First-principles data

compound & space group & theory & remark & result & measured \\
\hline
monoclinic NaLiP2O6 & C2/c, No. 15 & r²SCAN & - & quadrupole coupling size (Li) 0.188 MHz; highest NQR line (Li) 0.095 MHz; field gradient Vzz (P) -8.21 ×10²¹ V/m²; field gradient's asymmetry (P) 0.39 & - \\
Co(SO4)F & P-1 & r2SCAN+U & - & bulk modulus 61 GPa & - \\
cubic Ti4Ni2N & Fd-3m, No. 227 & r²SCAN & - & permittivity at 633 nm (ε1) 7.4; permittivity at 633 nm (ε2) 17 & - \\
Ba2SnSbSe5 & Cmc21 & r2SCAN+rVV10 & - & states at the Fermi level per eV per atom of its element (Ba 5d) 0.056; states at the Fermi level per eV per atom of its element (Sn 5s) 0.15; states at the Fermi level per eV per atom of its element (Sn 5p) 0.079; states at the Fermi level per eV per atom of its element (Sb 5s) 0.006; states at the Fermi level per eV per atom of its element (Sb 5p) 0.53; states at the Fermi level per eV per atom of its element (Se 4p) 0.11 & - \\
zircon-type ScVO4 & I41/amd & r²SCAN & - & electron mass (in the ab plane) 1.3 m_e; electron mass (along c) 0.92 m_e & - \\
Mg2CuGe & P21/m & r²SCAN & - & states at the Fermi level 0.28 per eV per atom & - \\
orthorhombic BaGa2Al4 & Cmmm, No. 65 & r²SCAN & metallic, and in good metals electrons carry most of the heat & bulk over shear modulus 1.38; longitudinal sound speed 4.83 km/s; transverse sound speed 2.93 km/s; mean sound speed 3.24 km/s; Debye temperature 349 K; minimum lattice thermal conductivity 0.78 W/(m K) & - \\
hexagonal Mg14ZnBi & P-6m2, No. 187 & r²SCAN & - & mean Bader basin volume (Mg) 13.4 Å³; mean Bader basin volume (Zn) 44.0 Å³; mean Bader basin volume (Bi) 52.1 Å³ & - \\
Y2VGa6 & P-3m1 & r²SCAN & - & mean Bader basin volume (Y) 16.1 Å³; mean Bader basin volume (V) 14.0 Å³; mean Bader basin volume (Ga) 20.2 Å³ & - \\
orthorhombic FrAuPuSe3 & Cmcm, No. 63 & r2SCAN+rVV10 & - & energy of formation -1.3 eV per atom & - \\
monoclinic MgTeO4 & P21/c, No. 14 & r2SCAN shifted to the HSE06 gap & - & refractive index at long wavelengths 1.89; electronic permittivity 3.57; refractive index at 589 nm 1.93; birefringence at long wavelengths 0.068; birefringence at 589 nm 0.066; Abbe number 32 & - \\
trigonal Rb3Ag2FeF9 & P-3m1, No. 164 & r2SCAN+U & - & site moments (Ag) -0.28 μB; site moments (Fe) 4.04 μB & - \\
monoclinic Sr8RhAgAu2 & P2/m, No. 10 & r²SCAN & metallic, and in good metals electrons carry most of the heat & bulk over shear modulus 2.27; longitudinal sound speed 2.80 km/s; transverse sound speed 1.47 km/s; mean sound speed 1.65 km/s; Debye temperature 142 K; minimum lattice thermal conductivity 0.27 W/(m K) & - \\
orthorhombic Ca3TeO4Br2 & Amm2, No. 38 & r²SCAN & - & volume 19 Å³ per atom & - \\
trigonal Zr3Co8Ga & P3m1, No. 156 & r²SCAN & - & nearest neighbours (Co–Co) 2.38 Å; nearest neighbours (Zr–Co) 2.76 Å; nearest neighbours (Co–Ga) 2.80 Å & - \\
GdMoO4F & P21/c & r²SCAN & - & electron mass (at 7° from a) 2.8 m_e; electron mass (at 7° from the normal to the ab plane) 3.1 m_e; electron mass (along b) 34 m_e & - \\
monoclinic V6CrFe & C2/m, No. 12 & r²SCAN & - & field gradient Vzz (Cr) -0.71 ×10²¹ V/m²; field gradient's asymmetry (Cr) 0.80; quadrupole coupling size (Cr) 2.56 MHz; highest NQR line (Cr) 1.41 MHz; field gradient Vzz (Fe) 0.58 ×10²¹ V/m²; field gradient's asymmetry (Fe) 0.73 & - \\
cubic In3Ga & Fm-3m, No. 225 & r²SCAN & - & energy of formation 0.1 eV per atom & - \\
LaCe3Y2N6 & C2/m & r²SCAN & - & nearest neighbours (Ce–N) 2.44 Å; nearest neighbours (Y–N) 2.49 Å; nearest neighbours (La–N) 2.60 Å & - \\
NiAu2F8 & C2 & HSE & - & calculated band gap 3.9 eV & - \\
V3O4F2 & Pc & r2SCAN+U & - & electron density of states mass 3.7 m_e; effective density of conduction states at 300 K 1.8e+20 per cm³; distance to the next conduction band of its spin 0.06 eV; distance to the conduction bottom of the other spin 1.36 eV; hole mass 7.8 m_e; hole density of states mass 5.4 m_e & - \\
orthorhombic NH4B5O6(OH)4·2H2O & Aea2, No. 41 & r2SCAN+rVV10 shifted to the HSE06 gap & - & refractive index at 589 nm (along a) 1.50; refractive index at 589 nm (along b) 1.46; refractive index at 589 nm (along c) 1.45 & refractive index 1.436 (orthorhombic, at 589 nm, middle principal value), refractive index 1.49 (orthorhombic, at 589 nm, greatest principal value) \\
hexagonal Ti5AgGa3 & P63/mcm, No. 193 & r²SCAN & - & electrons per atom (filled shells, Ti 3d) 2.9; band centre from the Fermi level (filled shells, Ti 3d) -1.32 eV; electrons per atom (filled shells, Ag 4d) 9.7; band centre from the Fermi level (filled shells, Ag 4d) -5.12 eV; electrons per atom (filled shells, Ga 4s) 1.2; band centre from the Fermi level (filled shells, Ga 4s) -6.72 eV & - \\
monoclinic Au7In2Ga2 & C2/m, No. 12 & r²SCAN & - & mean Bader basin volume (Au) 22.2 Å³; mean Bader basin volume (In) 17.8 Å³; mean Bader basin volume (Ga) 14.3 Å³ & - \\
cubic CuV4Te8 & F-43m, No. 216 & r2SCAN+rVV10 & - & bulk modulus 55 GPa & - \\
hexagonal TiVCAs & P63mc, No. 186 & r²SCAN & - & mean interband ε2 from 800 to 2500 nm 44 & - \\
monoclinic La4GaTeSe2 & P2/m, No. 10 & r2SCAN+rVV10 & - & interband ε2 (3 eV) 4.0; interband ε2 (5 eV) 7.7 & - \\
orthorhombic Ag2MgF5 & Pbcn, No. 60 & r²SCAN & - & nearest neighbours (Mg–F) 1.96 Å; nearest neighbours (Ag–F) 2.17 Å & - \\
hexagonal Y3CuIn3Ge2 & P-62m, No. 189 & r²SCAN & - & mean Bader charge (Y) 1.59 e; mean Bader charge (Cu) -0.71 e; mean Bader charge (In) -0.32 e; mean Bader charge (Ge) -1.55 e & - \\
rhombohedral Sc4PdGaAl2 & R-3m, No. 166 & r²SCAN & - & quadrupole coupling size (Ga) 2.83 MHz; highest NQR line (Ga) 1.42 MHz; field gradient Vzz (Al) 0.11 ×10²¹ V/m²; field gradient's asymmetry (Al) 0.00; quadrupole coupling size (Al) 0.403 MHz; highest NQR line (Al) 0.121 MHz & - \\
Rb2CeU3O12 & R-3m & r²SCAN & - & hole mass (in the ab plane) 3.3 m_e; hole mass (along c) 9.3 m_e & - \\
orthorhombic Mg5Pt6Zn & Immm, No. 71 & r²SCAN & - & volume 15 Å³ per atom & - \\